Computed values

(110) Fe4 Ga1 Zn1 surface [C2/m, no. 12], 7.0 Å film
functional: HISS
WF: 4.7 eV

(010) Al1 Pt5 surface [Cmmm, no. 65], 17.5 Å film
functional: HSE06 hybrid DFT
WF: 5.5 eV

(11-20) Ca4 La1 Sr2 surface [P3m1, no. 156], 7.8 Å film
functional: WC
WF: 1.3 eV

(100) Ba1 Ge1 In1 Pd2 surface [P4/nmm, no. 129], 9.0 Å film
functional: r2SCAN+D3(BJ)-ATM
WF: 3.3 eV